h-boron nitride (P63/mmc, hexagonal), vacancy-N pair (VB–NB), at the measured lattice, charge 0, spin 1/2, about Cs symmetry, nucleus: B with 3 N at 1.39 to 1.47 Å, 1.39 Å from the atom with the most spin / hybrid DFT (HSE06) / ¹¹B quadrupolar coupling constant C_Q: 3.64 MHz / EFG asymmetry parameter η: 0.32 / N↑ − N↓ in the atom's Voronoi cell: -0.004 electrons / s contribution to the site's PAW-sphere spin magnetisation: -0.002 electrons / p-orbital spin population in the atom's PAW sphere: -0.009 electrons